Q: What does HSE06 hybrid DFT give for hafnium titanate (space group P1, No. 1)?
A: The calculated VBM–CBM gap is 4.63 eV.
Experiment gives HfTiO4 (orthorhombic, Pbcn) an optical gap of 3.42 eV (film, as deposited, indirect allowed transition, XPS Hf:Ti 0.48:0.52, optical absorption).

Q: What does r2SCAN meta-GGA give for ZnInGa6 (space group Pmm2, No. 25)?
A: The calculated VBM–CBM gap is 0.00 eV.

Task: estimate the HSE06 hybrid DFT result for CrP2F (space group Cmcm).
Answer: calculated VBM–CBM gap 0.00 eV

Q: What does r2SCAN+rVV10 give for K2NdErSe4 (space group P2/m, No. 10) (remark: 4f levels left out)?
A: The calculated VBM–CBM gap is 2.16 eV.

Q: What does HSE06 hybrid DFT give for Rb2(PF6)F2 (space group C2/m)?
A: The calculated VBM–CBM gap is 4.34 eV.

Q: What does HSE06 hybrid DFT give for barium metasilicate (space group P2_1/c, No. 14)?
A: The calculated VBM–CBM gap is 6.49 eV.

Q: What does HSE06 hybrid DFT give for Ag2MnO2(PO4) (space group C2/m, No. 12)?
A: The calculated VBM–CBM gap is 0.85 eV.

Q: What does HSE06 hybrid DFT give for RhPdPtSb (space group P4/nmm)?
A: The calculated VBM–CBM gap is 0.00 eV.

Q: What does HSE06 hybrid DFT give for C14H11BrO2S (space group P21)?
A: The calculated VBM–CBM gap is 2.85 eV.

Task: estimate the GW (G0W0@r2SCAN) result for SrGa4O7 (space group C2/c, No. 15).
Answer: calculated VBM–CBM gap 5.21 eV

Q: What does HSE06 hybrid DFT give for RbNbOCl4 (space group C2, No. 5)?
A: The calculated VBM–CBM gap is 3.73 eV.

Task: estimate the r2SCAN+U result for AcFePuO6 (space group P312).
Answer: calculated VBM–CBM gap 0.86 eV

Task: estimate the HSE06 hybrid DFT result for Am5As2O10Cl (space group C2/m).
Answer: calculated VBM–CBM gap 2.61 eV

Q: What does HSE06 hybrid DFT give for Ba2LaMoO6 (space group P21/c)?
A: The calculated VBM–CBM gap is 1.24 eV.

Task: estimate the HSE06 hybrid DFT result for K2YNpSe4 (space group P2/m).
Answer: calculated VBM–CBM gap 1.58 eV

Task: estimate the HSE06 hybrid DFT result for Rb6LuS4 (space group P6_3mc, No. 186).
Answer: calculated VBM–CBM gap 0.00 eV

Q: What does HSE06 hybrid DFT give for KLiMnBr4 (space group P2_1/m, No. 11)?
A: The calculated VBM–CBM gap is 4.76 eV.

Task: estimate the r2SCAN meta-GGA result for SrNiAl2 (space group Cmcm, No. 63).
Answer: calculated VBM–CBM gap 0.00 eV

Task: estimate the HSE06 hybrid DFT result for C12H12N2O16Yb2 (space group P-1, No. 2).
Answer: calculated VBM–CBM gap 4.23 eV

Task: estimate the HSE06 hybrid DFT result for Cu2PtBr6 (space group R-3, No. 148).
Answer: calculated VBM–CBM gap 1.62 eV

Q: What does r2SCAN+rVV10 give for Li2SrSiTe4 (space group I-42m, No. 121)?
A: The calculated VBM–CBM gap is 0.88 eV.

Q: What does HSE06 hybrid DFT give for KNaTlF5 (space group C2/c, No. 15)?
A: The calculated VBM–CBM gap is 5.16 eV.

Q: What does r2SCAN meta-GGA give for Cs4AgCa3F12 (space group Im-3m, No. 229)?
A: The calculated VBM–CBM gap is 0.62 eV.

Task: estimate the HSE06 hybrid DFT result for CsRbZnF5 (space group Pmmm, No. 47).
Answer: calculated VBM–CBM gap 1.66 eV